Computed values

compound  system  method  remark  result
hydroxylated (-111) surface of monoclinic HfO2 (2.3 terminal OH/nm², 2.3 bridging OH/nm², 2.3 H2O/nm²)  surface O atom (bonded to 3 Hf, and to Ti of the adsorbate; 1.5 Å below the adsorbate-free surface's top heavy atom) beside the adsorbed product of the step O-H* + Ti(OiPr)4 → O-Ti(OiPr)3* + iPrOH, adsorbate coverage of 0.76 per nm²  PBEsol ΔSCF on r2SCAN+rVV10 geometries  its lab check passed, but had no case like this; the product may have lower forms  core-level O 1s binding energy (from the vacuum level of the adsorbate-free surface, calibrated to one measured line) 534.86 eV; core-level O 1s binding-energy shift (relative to the substrate's own line) -0.03 eV
dissociation of adsorbed SiF4 into adsorbed SiF3 and F on the Cl-covered, Si-terminated TaSi2(10-12) surface (3.9 Cl nm⁻²)  in-plane cell area 1.53 nm²  harmonic transition-state theory on optB88-vdW//rev-vdW-DF2  the same calculation in rev-vdW-DF2 missed its lab check on clean surfaces' barriers  log10 of the forward rate constant in s⁻¹ (200 °C) 6.0; log10 of the forward rate constant in s⁻¹ (300 °C) 7.0; log10 of the forward rate constant in s⁻¹ (400 °C) 7.7; log10 of the backward rate constant in s⁻¹ (300 °C, per site at unit coverages) 4.4; log10 of the reaction probability per collision from the gas (300 °C, if the layer doesn't block it) -4.9
θ-TaN(0001), with a full layer of NH in the places of the next N  Cl atom (in Cl3H2NTa; bonded to Ta; accepting 2 H bonds from N; one of 3 alike) of the adsorbed product of the step N-TaCl4* + NH2 → N-TaCl3(NH2)* + Cl (earlier: TaCl5 binds at N-H and loses Cl as HCl), adsorbate coverage of 1.12 per nm²  PBEsol ΔSCF on r2SCAN+rVV10 geometries  not checked against measurements; an idealized termination; the slab is probably too thin, so it may be 0.4 eV off; the product may have lower forms  core-level Cl 2p3/2 binding-energy shift (relative to Cl bonded to Ta in gaseous TaCl5, a mean over 5 such atoms, after adding the adsorbate-free surface's work function) -4.24 eV
V_O–S complex near the a-HfO2/a-InGaZnO4 interface  0.0 Å into the a-HfO2 from interface 1  TASK  one site in one model; includes a wider rearrangement of the stack; the same calculation in HSE06 missed its lab check  transition level above valence band of amorphous InGaZnO4 (+4/+2) 1.31 eV